* hydroxylated wurtzite ZnO(0001), with 5.6 bridging OH per nm², surface Zn atom (bonded to 4 O; 1.2 Å below the adsorbate-free surface's top heavy atom; one of 3 alike) beside the adsorbed product of the step O-H* + InMe3 → O-InMe2* + CH4, coverage 0.92 per nm²: r2SCAN on r2SCAN+rVV10 geometries (remark: the slab has an unscreened polarization field; the product may have lower forms) Bader charge of Zn (ground state) 1.29 e, Bader charge of Zn (with the core hole, counting its charge) 1.85 e, range of the initial-state Zn 2p3/2 shifts over the like atoms (highest less lowest) 0.29 eV
* monoclinic IGZO in No. 10, oxygen divacancy (VO–VO), q = +2 defect on the O lattice site having 1 Zn at d = 1.98 Å and 3 In at d = 2.15–2.17 Å, Ga/Zn row-ordered cell: r2SCAN (remark: the vacancy's electrons may be shared out unevenly) Bader charge of Zn (mean over 2 atoms 3.4 Å from the defect's centre) 1.27 e, Bader charge of O (mean over 2 atoms 3.7 Å from the defect's centre) -1.30 e, Bader charge of O (mean over 2 atoms 4.3 Å from the defect's centre) -1.30 e, Bader charge of O (mean over 2 atoms 5.4 Å from the defect's centre) -1.30 e